formula	symmetry	case	theory	remark	work function [eV]
(0001)-oriented TaNb2Co9 surface	R-3m, rhombohedral	film 6.2 angstroms in thickness	r²SCAN	doubtful	4.92
(1 0 0)-oriented Pd8As2P surface	C2/m, monoclinic	film 6.7 angstroms in thickness	HSE06	-	4.80